HfZrO4 (Pc), F atom occupying an O lattice site, polar orthorhombic phase, alternating Hf and Zr (001) planes, -1 charge state, 3-fold coordinated O site, C1 symmetry
functional: RPBE at r²SCAN's lattice
mean F–Zr distance (defect F to 2 Zr neighbours): 2.224 angstrom